Relaxed structures from a DFT study of Te on As's site next to a vacancy of In in InGaAs2 (P-4m2)

They can include metastable forms and reference structures, such as a clean host or a free molecule. Learned potentials proposed many of the starting structures, and made any amorphous part.

A periodic cell (As127Ga64In63Te), relaxed in r2SCAN:
255
Lattice="-16.6121 0 11.8449 16.6121 0 11.8449 0 16.6121 -11.8449" pbc="T T T"
As -0.001 14.84 -10.411
Ga -1.94 14.508 -8.94
Ga 1.938 14.508 -8.94
As -2.08 16.582 -7.512
As 2.078 16.582 -7.512
In -0.001 8.31 -5.926
In -0.001 12.449 -5.912
In -4.143 12.461 -5.923
In 4.142 12.461 -5.924
In -4.146 16.605 -5.907
In 4.145 16.605 -5.908
As 0 6.23 -4.334
As -4.154 10.381 -4.324
As -0.001 10.376 -4.313
As 4.153 10.381 -4.324
As -8.331 14.54 -4.315
As -4.166 14.531 -4.311
As -0.001 14.538 -4.321
As 4.165 14.531 -4.311
As 8.33 14.54 -4.315
Ga -2.079 10.372 -2.958
Ga 2.078 10.372 -2.959
Ga -6.251 14.533 -2.954
Ga -2.079 14.532 -2.957
Ga 2.078 14.533 -2.958
Ga 6.25 14.534 -2.954
As -2.078 8.292 -1.6
As 2.077 8.292 -1.6
As -6.242 12.454 -1.598
As -2.08 12.453 -1.599
As 2.079 12.453 -1.599
As 6.241 12.455 -1.598
As 10.524 16.61 -1.575
In -4.133 4.144 -0.003
In 4.131 4.144 -0.003
In -0.001 4.204 -0.044
In -8.307 8.308 0.003
In -4.157 8.295 -0.005
In 0 8.297 -0.003
In 4.156 8.296 -0.005
In 8.306 8.308 0.003
In -8.322 12.459 -0.003
In -4.161 12.454 -0.006
In -0.001 12.452 -0.004
In 4.159 12.454 -0.006
In 8.321 12.459 -0.002
In -12.712 16.589 -0.011
In -8.398 16.609 0
In 8.396 16.609 0
In 12.71 16.589 -0.011
Te -0.001 1.814 1.429
As -4.144 2.058 1.587
As 4.143 2.059 1.587
As -8.306 6.228 1.601
As -4.154 6.219 1.598
As 0 6.225 1.611
As 4.153 6.22 1.598
As 8.305 6.228 1.601
As -12.471 10.4 1.598
As -8.31 10.387 1.601
As -4.16 10.375 1.589
As -0.001 10.375 1.593
As 4.159 10.375 1.59
As 8.309 10.387 1.601
As 12.47 10.4 1.598
As -12.524 14.537 1.609
As -8.332 14.536 1.598
As -4.167 14.533 1.589
As -0.001 14.533 1.588
As 4.166 14.533 1.589
As 8.331 14.536 1.598
As 12.523 14.537 1.61
Ga -2.083 10.373 2.948
Ga 2.082 10.373 2.948
Ga -10.421 14.543 2.948
Ga -2.083 14.533 2.948
Ga 2.082 14.534 2.948
Ga 10.419 14.543 2.948
Ga -2.137 2.075 3.033
Ga 2.136 2.075 3.033
Ga -10.387 6.231 2.962
Ga -6.23 6.226 2.964
Ga -2.084 6.227 2.965
Ga 2.083 6.227 2.965
Ga 6.229 6.226 2.964
Ga 10.386 6.231 2.962
Ga -14.551 10.392 2.968
Ga -10.394 10.39 2.956
Ga -6.231 10.383 2.962
Ga 6.23 10.383 2.962
Ga 10.393 10.39 2.956
Ga 14.549 10.392 2.968
Ga -6.242 14.535 2.956
Ga 6.241 14.535 2.956
As -6.227 4.144 4.324
As 6.226 4.144 4.324
As -2.076 4.163 4.349
As 2.075 4.163 4.349
As -10.384 8.311 4.319
As -6.228 8.306 4.324
As -2.078 8.304 4.322
As 2.077 8.304 4.322
As 6.227 8.306 4.324
As 10.383 8.311 4.32
As -14.547 12.464 4.329
As -10.393 12.469 4.321
As -6.228 12.465 4.327
As -2.087 12.451 4.3
As 2.086 12.452 4.3
As 6.226 12.465 4.327
As 10.392 12.469 4.321
As 14.545 12.463 4.329
As -10.394 16.61 4.327
As 10.392 16.61 4.327
In -8.306 -0.002 5.924
In -0.001 0.012 5.928
In 8.305 -0.002 5.924
In -8.312 4.146 5.924
In 8.311 4.146 5.924
In -4.163 4.156 5.94
In 4.161 4.156 5.94
In -12.462 8.308 5.917
In -8.309 8.308 5.919
In -4.153 8.315 5.925
In 0 8.306 5.923
In 4.151 8.315 5.925
In 8.308 8.308 5.919
In 12.461 8.308 5.917
In -0.001 12.432 5.883
In -8.309 12.466 5.92
In -4.141 12.471 5.93
In 4.14 12.471 5.93
In 8.307 12.467 5.92
In -4.149 16.609 5.918
In -0.001 16.607 5.904
In 4.148 16.61 5.918
In -0.001 4.15 5.951
As -12.492 2.062 7.529
As -8.332 2.07 7.53
As -4.166 2.074 7.533
As -0.001 2.074 7.543
As 4.165 2.074 7.533
As 8.33 2.07 7.53
As 12.491 2.062 7.529
As -12.458 6.229 7.512
As -8.307 6.229 7.517
As -4.155 6.239 7.527
As -0.001 6.237 7.53
As 4.154 6.239 7.527
As 8.306 6.228 7.517
As 12.456 6.228 7.512
As -8.306 10.386 7.516
As -4.147 10.391 7.524
As -0.001 10.383 7.513
As 4.146 10.391 7.524
As 8.305 10.386 7.516
As 0 14.505 7.459
As -4.119 14.55 7.533
As 4.118 14.55 7.533
Ga -10.423 2.065 8.893
Ga -6.252 2.077 8.891
Ga -2.086 2.082 8.897
Ga 2.085 2.082 8.897
Ga 6.25 2.077 8.891
Ga 10.422 2.065 8.893
Ga -14.534 6.219 8.873
Ga -10.385 6.224 8.88
Ga -6.234 6.237 8.885
Ga -2.078 6.244 8.892
Ga 2.077 6.244 8.892
Ga 6.233 6.237 8.885
Ga 10.384 6.223 8.88
Ga 14.533 6.219 8.872
Ga -10.381 10.379 8.88
Ga -6.227 10.391 8.88
Ga -2.067 10.409 8.893
Ga 2.066 10.409 8.893
Ga 6.226 10.391 8.88
Ga 10.38 10.379 8.88
Ga -6.191 14.542 8.894
Ga 6.189 14.542 8.894
Ga -2.014 14.572 8.9
Ga 2.013 14.573 8.901
As -14.536 4.134 10.214
As -10.397 4.148 10.247
As 10.396 4.148 10.247
As 14.534 4.134 10.214
As -6.24 4.158 10.246
As -2.081 4.163 10.249
As 2.079 4.163 10.249
As 6.239 4.158 10.246
As -10.379 8.3 10.243
As -6.231 8.315 10.246
As -2.075 8.323 10.247
As 2.074 8.323 10.247
As 6.23 8.315 10.246
As 10.378 8.3 10.243
As -6.212 12.462 10.249
As 6.211 12.463 10.249
As -10.525 -0.002 10.27
As -6.29 -0.001 10.253
As -2.094 -0.001 10.251
As 2.092 -0.001 10.251
As 6.288 -0.001 10.253
As -2.033 12.479 10.251
As 2.032 12.479 10.251
As -1.711 16.605 10.286
As 1.708 16.605 10.287
In -4.189 -0.001 11.841
In -0.001 0.003 11.843
In 4.187 -0.001 11.841
In -8.318 4.155 11.843
In -4.161 4.162 11.842
In -0.001 4.172 11.845
In 4.16 4.163 11.842
In 8.317 4.155 11.843
In -4.152 8.326 11.844
In -0.001 8.347 11.849
In 4.151 8.326 11.844
In -4.118 12.478 11.835
In 4.117 12.478 11.835
In 0 12.606 11.945
As -8.315 2.075 13.439
As -4.162 2.079 13.433
As -0.001 2.085 13.432
As 4.16 2.079 13.432
As 8.314 2.075 13.439
As -4.158 6.241 13.435
As 4.157 6.241 13.435
As -0.001 6.253 13.434
As -0.001 10.427 13.437
Ga -10.387 2.066 14.801
Ga -6.232 2.076 14.802
Ga -2.08 2.077 14.793
Ga 2.079 2.077 14.793
Ga 6.231 2.076 14.802
Ga 10.386 2.066 14.802
Ga -2.08 6.241 14.793
Ga 2.079 6.241 14.793
As -2.081 -0.001 16.149
As 2.08 -0.001 16.149
As -2.085 4.16 16.143
As 2.084 4.16 16.143
As -6.234 -0.001 16.163
As 6.233 -0.001 16.163
As -6.225 4.148 16.17
As 6.224 4.148 16.17
As -2.076 8.308 16.165
As 2.075 8.308 16.165
In 0 4.18 17.725
In -4.138 4.142 17.771
In 4.137 4.143 17.771
As 0 2.104 19.298
Ga -2.015 2.012 20.732
Ga 2.014 2.011 20.733

A periodic cell (As127Ga64In63Te), relaxed in HSE06:
255
Lattice="-16.6389 0 11.8529 16.6389 0 11.8529 0 16.6389 -11.8529" pbc="T T T"
As 0 14.854 -10.395
Ga -1.933 14.522 -8.921
Ga 1.932 14.522 -8.921
As -2.082 16.607 -7.494
As 2.081 16.607 -7.494
In -0.001 8.33 -5.93
In -4.155 12.481 -5.916
In -0.001 12.468 -5.901
In 4.154 12.481 -5.916
In -8.324 16.635 -5.922
In -4.154 16.631 -5.902
In 4.153 16.631 -5.902
In 8.323 16.635 -5.922
As -0.001 6.243 -4.347
As -4.164 10.393 -4.325
As -0.001 10.389 -4.311
As 4.163 10.393 -4.325
As -8.367 14.568 -4.312
As -4.184 14.554 -4.307
As -0.001 14.56 -4.315
As 4.183 14.554 -4.307
As 8.366 14.568 -4.312
Ga -2.085 10.385 -2.956
Ga 2.084 10.386 -2.956
Ga -6.278 14.558 -2.952
Ga -2.089 14.555 -2.954
Ga 2.087 14.555 -2.954
Ga 6.277 14.558 -2.952
As -2.082 8.3 -1.593
As 2.081 8.3 -1.593
As -6.261 12.473 -1.592
As -2.087 12.469 -1.592
As 2.086 12.47 -1.592
As 6.26 12.473 -1.592
As -10.632 16.635 -1.55
As -6.336 16.636 -1.579
As -2.108 16.636 -1.584
As 2.107 16.636 -1.584
As 6.335 16.636 -1.579
As 10.631 16.635 -1.55
In -4.132 4.149 -0.006
In 4.131 4.149 -0.006
In -0.001 4.213 -0.024
In -8.321 8.32 0.011
In -4.167 8.301 -0.004
In -0.001 8.307 0
In 4.166 8.301 -0.004
In 8.32 8.32 0.011
In -8.342 12.479 0.002
In -4.174 12.47 -0.008
In -0.001 12.468 -0.007
In 4.173 12.47 -0.008
In 8.341 12.479 0.002
In -12.841 16.614 0.03
In -8.462 16.634 0
In -4.217 16.636 -0.01
In 4.216 16.636 -0.01
In 8.46 16.634 0
In 12.839 16.613 0.03
Te 0 1.835 1.463
As -4.12 2.069 1.594
As 4.119 2.07 1.594
As -8.319 6.234 1.604
As -4.159 6.224 1.598
As -0.001 6.238 1.619
As 4.158 6.224 1.598
As 8.318 6.234 1.604
As -12.493 10.419 1.598
As -8.324 10.404 1.604
As -4.174 10.386 1.582
As -0.001 10.389 1.589
As 4.172 10.386 1.582
As 8.323 10.404 1.604
As 12.491 10.419 1.598
As -12.571 14.547 1.616
As 12.57 14.547 1.617
As -8.355 14.56 1.597
As -4.182 14.554 1.58
As -0.001 14.555 1.578
As 4.181 14.554 1.58
As 8.354 14.559 1.597
Ga -2.094 10.382 2.942
Ga 2.092 10.382 2.942
Ga -2.09 14.554 2.935
Ga 2.089 14.554 2.935
Ga -10.404 6.238 2.971
Ga -6.24 6.229 2.971
Ga -2.09 6.234 2.976
Ga 2.089 6.234 2.976
Ga 6.238 6.229 2.971
Ga 10.403 6.238 2.971
Ga -14.572 10.41 2.978
Ga -10.412 10.41 2.963
Ga -6.241 10.401 2.971
Ga 6.239 10.4 2.97
Ga 10.411 10.41 2.963
Ga 14.571 10.41 2.978
Ga -10.444 14.572 2.951
Ga -6.256 14.56 2.959
Ga 6.255 14.56 2.959
Ga 10.443 14.572 2.951
Ga -2.132 2.083 3.067
Ga 2.131 2.083 3.067
As -6.236 4.142 4.336
As 6.234 4.142 4.336
As -10.401 8.324 4.33
As -6.238 8.316 4.335
As -2.083 8.316 4.333
As 2.082 8.316 4.333
As 6.237 8.316 4.335
As 10.4 8.324 4.331
As -10.41 12.494 4.333
As -6.232 12.488 4.342
As -2.101 12.465 4.291
As 2.1 12.465 4.291
As 6.231 12.488 4.342
As 10.409 12.494 4.333
As -10.411 16.635 4.344
As -6.239 16.636 4.333
As -2.09 16.636 4.295
As 2.089 16.636 4.294
As 6.238 16.636 4.332
As 10.41 16.635 4.344
As -2.079 4.176 4.378
As 2.078 4.176 4.378
As -14.57 12.477 4.357
As 14.568 12.477 4.357
In -0.001 12.41 5.84
In -0.001 0.01 5.947
In -8.329 4.143 5.933
In 8.328 4.143 5.932
In -12.481 8.318 5.925
In -8.322 8.32 5.926
In -4.161 8.328 5.933
In -0.001 8.31 5.926
In 4.159 8.328 5.933
In 8.321 8.32 5.926
In 12.48 8.318 5.925
In -8.318 12.494 5.928
In -4.139 12.496 5.941
In 4.138 12.495 5.941
In 8.317 12.494 5.928
In -4.146 16.634 5.92
In -0.001 16.632 5.87
In 4.145 16.634 5.919
In -4.175 4.16 5.957
In -0.001 4.156 5.973
In 4.173 4.16 5.957
As -0.001 14.499 7.385
As -12.548 2.051 7.545
As -8.368 2.066 7.541
As -4.184 2.074 7.545
As 4.183 2.074 7.545
As 8.367 2.066 7.541
As 12.547 2.051 7.546
As -12.48 6.233 7.516
As -8.322 6.234 7.517
As -0.001 6.248 7.541
As 8.321 6.234 7.517
As 12.479 6.233 7.516
As -4.166 6.251 7.535
As 4.165 6.251 7.535
As -8.318 10.404 7.516
As -4.152 10.41 7.527
As -0.001 10.393 7.508
As 4.151 10.41 7.527
As 8.317 10.404 7.516
As -4.091 14.583 7.549
As 4.09 14.582 7.548
As -0.001 2.075 7.557
Ga -10.469 2.06 8.909
Ga -6.279 2.076 8.902
Ga -2.096 2.083 8.908
Ga 2.095 2.083 8.908
Ga 6.278 2.076 8.902
Ga 10.467 2.06 8.909
Ga -14.561 6.228 8.877
Ga -10.402 6.228 8.888
Ga -6.25 6.248 8.896
Ga 6.249 6.248 8.896
Ga 10.401 6.228 8.888
Ga 14.56 6.228 8.878
Ga -2.085 6.255 8.903
Ga 2.083 6.255 8.903
Ga -10.393 10.393 8.89
Ga -6.237 10.41 8.887
Ga -2.068 10.423 8.898
Ga 2.066 10.423 8.898
Ga 6.236 10.41 8.887
Ga 10.392 10.393 8.89
Ga -6.172 14.57 8.908
Ga -1.956 14.561 8.877
Ga 1.955 14.561 8.876
Ga 6.171 14.57 8.908
As -14.574 4.139 10.23
As 14.572 4.138 10.23
As -10.42 4.15 10.262
As -6.259 4.163 10.26
As -2.088 4.17 10.265
As 2.086 4.17 10.265
As 6.258 4.163 10.26
As 10.419 4.15 10.262
As -10.392 8.308 10.257
As -6.245 8.331 10.26
As -2.079 8.339 10.262
As 2.078 8.339 10.262
As 6.244 8.331 10.26
As 10.391 8.308 10.257
As -6.216 12.484 10.263
As -2.022 12.495 10.268
As 2.021 12.495 10.268
As 6.214 12.484 10.263
As -1.487 16.627 10.254
As 1.486 16.627 10.253
In -0.001 0.001 11.843
In -4.174 4.169 11.849
In 4.173 4.169 11.849
In -4.117 12.495 11.838
In 4.116 12.495 11.838
In -8.338 4.158 11.856
In -0.001 4.179 11.851
In 8.336 4.158 11.856
In -4.163 8.343 11.853
In 4.162 8.343 11.853
In -0.001 8.362 11.86
In 0 12.621 11.974
As -8.34 2.074 13.447
As -4.177 2.081 13.432
As -0.001 2.086 13.43
As 4.176 2.081 13.432
As 8.338 2.074 13.447
As -4.171 6.254 13.436
As -0.001 6.263 13.439
As 4.17 6.254 13.436
As -0.001 10.438 13.454
Ga -10.412 2.059 14.814
Ga -6.246 2.074 14.814
Ga -2.087 2.08 14.789
Ga 2.086 2.08 14.788
Ga 6.245 2.074 14.814
Ga 10.411 2.059 14.814
Ga -2.09 6.257 14.795
Ga 2.089 6.257 14.795
As -2.1 4.17 16.142
As 2.099 4.17 16.142
As -6.229 4.148 16.194
As 6.228 4.148 16.194
As -2.082 8.32 16.183
As 2.081 8.32 16.183
In -0.001 4.225 17.69
In -4.136 4.14 17.792
In 4.135 4.14 17.791
As -0.001 2.133 19.232
Ga -1.955 2.04 20.719
Ga 1.954 2.041 20.718

A periodic cell (As127Ga64In63Te, net moment 2 μB), relaxed in HSE06:
255
Lattice="-16.6389 0 11.8529 16.6389 0 11.8529 0 16.6389 -11.8529" pbc="T T T"
As 0.003 14.56 -10.255
Ga -2.079 14.559 -8.888
Ga 2.083 14.563 -8.887
In -4.16 12.481 -5.927
In 0 12.479 -5.925
As 0.02 6.234 -4.322
As -4.158 10.405 -4.325
As 0.001 10.396 -4.333
As 4.162 10.393 -4.336
As -8.32 14.56 -4.341
As -4.163 14.563 -4.335
As -0.003 14.561 -4.333
As 4.159 14.553 -4.328
As 8.319 14.553 -4.325
Ga -2.058 6.239 -2.952
Ga -6.239 10.407 -2.957
Ga -2.075 10.403 -2.96
Ga 2.083 10.392 -2.965
Ga 6.238 14.549 -2.957
Ga 10.4 14.55 -2.957
Ga -10.397 14.573 -2.967
Ga -6.244 14.572 -2.967
Ga -2.085 14.566 -2.964
Ga 2.074 14.556 -2.962
As -2.071 8.323 -1.591
As 2.092 8.313 -1.595
As -6.24 12.492 -1.596
As -2.079 12.485 -1.595
As 2.077 12.473 -1.597
As 6.239 12.462 -1.595
As 2.068 16.633 -1.59
As 6.236 16.63 -1.59
As 10.401 16.63 -1.59
In -4.13 4.159 -0.002
In 0.075 4.158 -0.003
In -8.32 8.335 0.001
In -4.153 8.324 0
In 0.012 8.319 -0.001
In 4.174 8.31 0
In 8.319 12.445 0.002
In -12.48 12.488 -0.001
In -8.32 12.516 0
In -4.16 12.488 -0.001
In -0.001 12.479 0.004
In 4.157 12.471 -0.003
In 4.151 16.634 0
In 8.319 16.623 0.002
In 12.486 16.634 -0.001
As -4.151 2.077 1.589
As 0.013 2.08 1.593
As 4.176 2.097 1.588
As -8.32 6.247 1.588
As -4.154 6.241 1.589
As 0.006 6.237 1.592
As 4.16 6.218 1.583
As -12.483 10.407 1.592
As -8.32 10.425 1.59
As -4.157 10.407 1.592
As 0 10.396 1.598
As 4.157 10.39 1.594
As 8.319 10.351 1.601
As 12.481 10.39 1.594
As 8.319 14.535 1.59
As -12.477 14.568 1.594
As -8.32 14.618 1.587
As -4.163 14.569 1.594
As -0.004 14.56 1.598
As 4.153 14.551 1.59
As 12.484 14.551 1.59
Ga -2.073 2.08 2.959
Ga 2.091 2.088 2.958
Ga 6.225 2.101 2.981
Ga -6.237 6.24 2.954
Ga -2.077 6.238 2.96
Ga 2.08 6.23 2.959
Ga 6.166 6.242 3.029
Ga 10.471 6.242 3.029
Ga -14.558 10.397 2.967
Ga -10.402 10.41 2.956
Ga -6.238 10.41 2.956
Ga -2.082 10.397 2.967
Ga 2.078 10.394 2.967
Ga 6.232 10.392 2.963
Ga 10.406 10.392 2.963
Ga 14.559 10.394 2.967
Ga 6.234 14.55 2.954
Ga 10.403 14.55 2.954
Ga -10.398 14.575 2.961
Ga -6.242 14.575 2.96
Ga -2.085 14.563 2.966
Ga 2.077 14.559 2.965
As -2.083 0.003 4.332
As 2.083 0.007 4.331
As -6.238 4.159 4.317
As -2.08 4.159 4.327
As 2.078 4.159 4.339
As -10.404 8.326 4.316
As -6.237 8.326 4.316
As -2.087 8.313 4.336
As 2.08 8.31 4.332
As -14.559 12.48 4.332
As -10.396 12.49 4.327
As -6.244 12.49 4.327
As -2.082 12.48 4.332
As 2.079 12.477 4.332
As 6.24 12.472 4.328
As 10.398 12.473 4.328
As 14.559 12.477 4.332
As 6.234 16.632 4.313
As 10.404 16.632 4.313
As 6.221 4.16 4.377
As 6.238 8.327 4.355
As 10.399 8.327 4.355
In -4.169 0.009 5.928
In -0.003 0.006 5.927
In 4.154 0.001 5.935
In 8.319 0 5.942
In -8.32 4.155 5.911
In -4.163 4.158 5.919
In -0.007 4.158 5.93
In 8.319 4.162 5.949
In -16.634 8.311 5.929
In -12.467 8.304 5.933
In -8.32 8.326 5.902
In -4.173 8.304 5.933
In -0.006 8.311 5.929
In 4.147 8.319 5.942
In 8.319 8.314 5.95
In 12.491 8.319 5.942
In -12.477 12.477 5.924
In -8.32 12.478 5.927
In -4.163 12.477 5.924
In -0.001 12.479 5.928
In 4.159 12.481 5.926
In 8.319 12.477 5.926
In 8.319 16.626 5.897
In 4.138 4.155 5.96
In 12.5 4.155 5.96
As -12.457 2.09 7.523
As -8.32 2.059 7.476
As -4.184 2.09 7.523
As -0.02 2.083 7.53
As 4.145 2.072 7.543
As 8.319 2.078 7.538
As 12.492 2.072 7.543
As -12.449 6.222 7.531
As -8.32 6.249 7.48
As -4.191 6.222 7.531
As -0.021 6.234 7.531
As 4.145 6.241 7.541
As 8.319 6.238 7.544
As 12.492 6.242 7.541
As -8.32 10.393 7.515
As -4.163 10.393 7.517
As -0.003 10.396 7.52
As 4.157 10.405 7.527
As 8.319 10.403 7.528
As -4.161 14.553 7.525
As 0.002 14.561 7.52
As 4.162 14.563 7.517
Ga -14.528 2.089 8.892
Ga -10.363 2.145 8.891
Ga -6.278 2.144 8.891
Ga -2.112 2.089 8.892
Ga 2.057 2.077 8.901
Ga 6.233 2.076 8.902
Ga 10.404 2.076 8.902
Ga -14.527 6.226 8.893
Ga -10.353 6.153 8.904
Ga -6.287 6.155 8.903
Ga -2.113 6.227 8.893
Ga 2.057 6.239 8.901
Ga 6.231 6.241 8.904
Ga 10.407 6.241 8.904
Ga -10.399 10.381 8.887
Ga -6.241 10.382 8.887
Ga -2.084 10.392 8.888
Ga 2.074 10.403 8.892
Ga 6.238 10.407 8.896
Ga -2.076 14.556 8.891
Ga 2.083 14.566 8.889
As -10.401 0.027 10.229
As -6.239 0.027 10.23
As -10.405 8.284 10.233
As -6.235 8.284 10.233
As -2.095 0.005 10.259
As -10.057 4.139 10.327
As -6.581 4.139 10.326
As -14.448 4.158 10.277
As -2.192 4.158 10.277
As 2.031 4.159 10.268
As 6.225 4.158 10.268
As 10.412 4.158 10.268
As 14.607 4.159 10.268
As -2.093 8.313 10.258
As 2.069 8.323 10.262
As 6.235 8.326 10.264
As 10.402 8.326 10.264
As -6.241 12.462 10.258
As -2.078 12.473 10.256
As 2.077 12.485 10.258
As 6.239 12.492 10.257
As -2.069 16.633 10.262
In -8.32 0.068 11.809
In -12.264 4.152 11.808
In -4.375 4.152 11.809
In -0.076 4.158 11.85
In -8.32 8.31 11.805
In -16.625 -0.002 11.853
In -12.459 0.01 11.851
In -4.182 0.01 11.851
In -0.016 -0.002 11.853
In 4.129 4.159 11.851
In 8.319 4.16 11.853
In -4.175 8.31 11.853
In -0.013 8.319 11.852
In 4.151 8.324 11.853
In -4.158 12.471 11.85
In 0 12.479 11.857
Te -8.32 5.902 13.312
As -4.177 2.096 13.441
As -0.014 2.08 13.446
As 4.15 2.077 13.442
As 8.319 2.073 13.441
As -4.161 6.219 13.436
As -0.007 6.237 13.445
As 4.153 6.241 13.442
As -8.32 2.101 13.49
As -0.001 10.396 13.451
Ga -6.227 2.101 14.834
Ga -2.092 2.088 14.811
Ga 2.072 2.08 14.812
Ga 6.235 2.079 14.806
Ga 10.403 2.079 14.806
Ga -2.081 6.23 14.812
Ga 2.076 6.238 14.813
Ga 6.236 6.24 14.807
As -10.395 0.007 16.196
As -6.245 0.007 16.196
As -2.084 0.007 16.184
As 2.081 0.003 16.185
As -6.222 4.16 16.23
As -2.079 4.159 16.192
As 2.078 4.159 16.18
As 6.237 4.159 16.17
As -2.081 8.31 16.185
As 2.085 8.313 16.188
In -4.156 0.001 17.788
In 0.002 0.006 17.78
In 4.168 0.009 17.781
In 0.006 4.158 17.783
In 4.161 4.158 17.772
As 0.019 2.083 19.383
Ga -2.059 2.077 20.754
As 2.094 0.005 22.112
